Computed values

L10 titanium monoaluminide by GGA-PBEsol → DOS near E$_{F}$ (about ±0.2 eV) 0.908 states/eV per atom, mean Fermi velocity ⟨v$_{F}$⟩ 3.677 10⁵ m/s
GaBAs$_{2}$ (space group P-6m2) by rev-vdW-DF2 → DOS near E$_{F}$ (about ±0.2 eV) 0.040 states/eV per atom
fluorite-type nickel disilicide, under biaxial strain of +1% in the (110) plane by MACE-MPA-0 (machine-learned potential) → energy difference ΔE with respect to the unstrained lattice 1.780 meV per atom, average in-plane stress (σ$_{xx}$ + σ$_{yy}$)/2 (tensile > 0) 2.071 GPa
YScIn$_{2}$N$_{4}$ (space group P2/m), uniaxially strained by -0.5% along [100] by GGA-PBEsol → volume 12.6 A^3/atom